Computed values

Task: estimate the r²SCAN shifted to the HSE06 gap result for palladium pyrophosphate (space group C2/c).
Answer: refractive index at long wavelengths 1.94, electronic permittivity 3.77, refractive index at 589 nm 2.03, birefringence at long wavelengths 0.138, birefringence at 589 nm 0.174 and Abbe number 12

Task: estimate the DFT (r2SCAN) result for Zr2NiPdCu2Ga2 (space group P-4m2).
Answer: plasma frequency 3.47 eV, rms Fermi velocity 4.53 ×10⁵ m/s, resistivity times mean free path 19.2 ×10⁻¹⁶ Ω m², lowest plasma frequency 3.37 eV, highest plasma frequency 3.51 eV and resistivity times mean free path along best axis 18.6 ×10⁻¹⁶ Ω m²

Task: estimate the DFT (r2SCAN) result for Ca3Ag8Al (space group R3m).
Answer: volume 21 Å³ per atom

Q: What does r²SCAN+rVV10 give for Y5SiSe5 (space group C2/m)?
A: The mean Bader basin volume (Y) is 15.6 Å³, the mean Bader basin volume (Si) is 34.1 Å³ and the mean Bader basin volume (Se) is 34.7 Å³.

Q: What does r²SCAN+rVV10 give for AlHSe (space group Pnnm)?
A: The nearest neighbours (Al–H) is 1.57 Å and the nearest neighbours (Al–Se) is 2.43 Å.

Task: estimate the DFT (r2SCAN) result for Ba2Pt2InSn3 (space group Cm).
Answer: states at the Fermi level 0.37 per eV per atom

Task: estimate the r²SCAN+rVV10 result for C4H7O2N (space group P21).
Answer: energy above hull 192 meV/atom, cohesive energy 4.49 eV/atom and density 1.47 g/cm³

Task: estimate the DFT (r2SCAN) result for Nb2Ru (space group P-3m1).
Answer: reflectance (450 nm) 63 %, reflectance (550 nm) 67 %, reflectance (633 nm) 68 % and reflectance (650 nm) 69 %